## NaAu4Hg (F-43m)
r²SCAN results
total magnetic moment per atom: 0.0 μB per atom

## Sr2ZnWN4 (I-4, no. 82)
r²SCAN results
total magnetic moment per atom: 0.0 μB per atom

## ScSnH (P-6m2, no. 187)
r²SCAN results
total magnetic moment per atom: 0.0 μB per atom

## beta-zinc oxalate
r²SCAN+rVV10 results
total magnetic moment per atom: 0.0 μB per atom

## TiGa2Si (I4/mmm, no. 139)
r²SCAN results
total magnetic moment per atom: 0.0 μB per atom

## NH4OF5 (Fmm2)
rev-vdW-DF2 results
total magnetic moment per atom: 0.0 μB per atom

## PaPtIn (P-62m, no. 189)
r²SCAN results
total magnetic moment per atom: 0.3 μB per atom

## RbHgBi (P63/mmc, no. 194)
r²SCAN+rVV10 results
total magnetic moment per atom: 0.0 μB per atom

## graphane (CH) (P-3m1, no. 164)
r²SCAN results
total magnetic moment per atom: 0.0 μB per atom

## Tl2Ag2SiS4 (Ibam, no. 72)
r²SCAN+rVV10 results
total magnetic moment per atom: 0.0 μB per atom

## NaGeP (P63mc)
GGA-PBE results
total magnetic moment per atom: 0.0 μB per atom

## WMnB2 (Amm2, no. 38)
r²SCAN results
total magnetic moment per atom: 0.0 μB per atom

## HoScB4 (Immm, no. 71)
r²SCAN results
remark: 4f moments left out
total magnetic moment per atom: 0.0 μB per atom

## KNbB2O6 (Cc, no. 9)
r²SCAN results
total magnetic moment per atom: 0.0 μB per atom

## NaZnP (P63/mmc, no. 194)
rev-vdW-DF2 results
total magnetic moment per atom: 0.0 μB per atom

## MgSeO4 (magnesium selenate) (Cmmm, no. 65)
r²SCAN results
total magnetic moment per atom: 0.0 μB per atom

## SiC (R-3m)
r²SCAN+rVV10 results
total magnetic moment per atom: 0.0 μB per atom

## RuAs2P2 (P21/c, no. 14)
r²SCAN+rVV10 results
total magnetic moment per atom: 0.0 μB per atom

## cubic potassium hexaiodoplatinate
r²SCAN+rVV10 results
total magnetic moment per atom: 0.0 μB per atom

## Ca3Lu2Hf3O12 (Ia-3d, no. 230)
r²SCAN results
total magnetic moment per atom: 0.0 μB per atom

## Sr2LaP2 (P-3m1, no. 164)
r²SCAN+rVV10 results
total magnetic moment per atom: 0.0 μB per atom

## SrCuGe (P63/mmc, no. 194)
r²SCAN+rVV10 results
total magnetic moment per atom: 0.0 μB per atom

## NbCuGe2 (P4/nmm)
r²SCAN results
total magnetic moment per atom: 0.0 μB per atom

## Ge3TeI2Br2 (C2, no. 5)
r²SCAN+rVV10 results
total magnetic moment per atom: 0.0 μB per atom